First-principles data

Re(0001) with 1.0×10¹⁴ cm⁻² F adsorbed on the terrace, etch step *ReF4 + *F → ReF5(g) (the Re is an adatom, and takes F from the terrace), periodic surface cell, 1.05 nm² in area by RPBE//r²SCAN+rVV10 (remark: not checked against measurements) → ΔEr for forming the adsorbed products, before they desorb 0.68 eV, ΔE_reaction (product adsorbed, most stable form found) 0.34 eV
C54 titanium disilicide (Fddd, #70), diffusion of the Cr_{Ti}-V_{Ti} complex, path: the lowest for long-range travel along one line by DFT-PBEsol (remark: a rival form or path lies close; not checked against measurements) → Em(ΔV/V0 = -1.5%, hydrostatic strain) 4.130 eV, Em(ΔV/V0 = +1.5%, hydrostatic strain) 3.892 eV, diffusion barrier at -2% equibiaxial strain in the (001) plane 4.207 eV, diffusion barrier at +2% equibiaxial strain in the (001) plane 3.730 eV, activation energy for migration with uniaxial stress along [100] giving -1% strain 4.058 eV, activation energy for migration with uniaxial stress along [100] giving +1% strain 3.957 eV
diamond cubic silicon (Fd-3m, #227), nitrogen at a substitutional site, charge +1, atom: N with 4 Si at 2.02 to 2.03 Å, part of the defect by r²SCAN ΔSCF (remark: such values missed their lab check; one k-point can split like atoms by about 0.3 eV; less sure, as charge may have moved towards the hole) → N 1s binding energy minus that of nitrogen substituting for silicon in charge state -1 2.16 eV, final-state screening term in ΔEB(N 1s) relative to N_Si(q = -1) -0.37 eV
clean tungsten (110) surface, reaction Ru(EtCp)2 → C14H17Ru* + H* (by C-H scission; Ru(EtCp)2 = bis(ethylcyclopentadienyl)ruthenium) at a full inhibitor layer of 3-hexyne (bound by hexyne → C6H9* + ½ H2; 3.4 per nm²), 1.48 nm² supercell, gas pressure 10 Pa by transition-state theory on optB88-vdW//r²SCAN+rVV10 (remark: not checked against measurements; an unconfirmed saddle; with estimated vibrations) → Arrhenius activation energy of the surface reaction starting from the adsorbed state at 250 °C 1.87 eV, lg(k/s⁻¹) for the reaction starting from the adsorbed state, 250 °C -5.4, log10 of the reverse rate constant in s⁻¹ at 250 °C 8.0, log10 of the fraction of impinging molecules that react at 250 °C -15.5
surface reaction SiH₂Cl₂_ads → SiH₂Cl_ads + Cl_ads on NiSi(111), Ni/Si termination by rev-vdW-DF2 (remark: not checked against measurements) → reaction energy at infinite separation of the adsorbed species -1.33 eV
amorphous SiO₂ with 4.1 OH groups/nm², Al atom (in C2H5Al; bonded to C, and to 2 O of the surface) of the adsorbed product of the step O-H* + O-AlEt2* → (O)2AlEt* + C2H6 (earlier: AlEt3 monomer binds at O-H and loses Et as C2H6), adsorbed at an areal density of 0.69/nm² by r²SCAN+rVV10 (remark: one small patch, and a learned potential made the glass; the surface is metastable, as it has a lower form; the product may have lower forms) → Al–C bond length 1.93 Å, minimum Al–O bond distance to the substrate 1.69 Å, Al-O bond length to surface (max) 1.70 Å, vertical position with respect to the top non-H surface atom prior to adsorption 0.5 Å
a free-standing (011) film of 8 cation layers cut from polar orthorhombic (Pca21) HfO2, polar axis c, with 2 H2O taken up on each face per 37 Å² cell by r²SCAN on r²SCAN+rVV10 geometries (remark: not checked against measurements; sensitive to the arrangement of H) → E_vac at the face with positive polarisation charge referenced to E_vac at the face with negative polarisation charge -2.44 eV
SH⁻ + V(SH)₂ fragmentation channel in DEA to gaseous V(SH)₃ by ωB97M-V//ωB97X-D3(BJ) (remark: not checked against measurements) → minimum energy thermochemically required for the reaction at 0 K 0.46 eV
In (I4/mmm) by TASK (remark: not checked against measurements) → areal ballistic conductance for transport normal to the (001) plane 1.06 ×10¹⁵ S/m², areal ballistic conductance for transport normal to the (100) plane 0.965 ×10¹⁵ S/m², areal ballistic conductance for transport normal to the (110) plane 1.04 ×10¹⁵ S/m², areal ballistic conductance for transport normal to the (101) plane 1.01 ×10¹⁵ S/m², areal ballistic conductance for transport normal to the (111) plane 1.02 ×10¹⁵ S/m², ⟨G/A⟩ in the ballistic limit, averaged over all plane normals 1.01 ×10¹⁵ S/m²
a-SiCN:H (21 at.% H, Si₄₆N₃₂C₂₆H₂₈), reaction Si-C + NH3 → Si-NH2 + H-C of one molecule with one Si-C bond, representative scissile bond of 1.88 Å, attacked Si center bearing 2 N and 2 C, departing C bearing 1 H and 3 Si, angled 109°, 114° and 116° from that bond by r²SCAN on r²SCAN+rVV10 geometries (remark: barely checked against measurements; the glass is a bond-switching model; this glass's gap and easiest reactions may be those of defects; probably about 0.2 eV too low, to judge by coupled cluster on molecules) → transition-state energy relative to the gas-phase molecule and pristine glass 1.31 eV, activation energy Ea from the lowest-energy pre-reaction state at the bond 1.69 eV
gaseous GeI3, name: triiodogermyl radical by B2GP-PLYP-D3(BJ)//ωB97X-D3(BJ) (remark: not checked against measurements; probably a little low, as the bonds to iodine come out too short) → vertical first electron affinity 2.90 eV, anion vertical detachment energy 3.95 eV
anatase-phase TiO₂ in which 1 Mg and 2 Sb replace Ti atoms in a cell of 8 formula units, most stable arrangement identified, P2 cell fully relaxed at 0 GPa by r²SCAN+rVV10 (remark: not checked against measurements) → average Ti bond length 1.944 Å, shortest Ti–ligand distance 1.850 Å, ECoN(Ti) 5.7, Δr_max(Ti) from the ideal site 0.09 Å, average Sb bond length 1.971 Å, shortest Sb–ligand distance 1.943 Å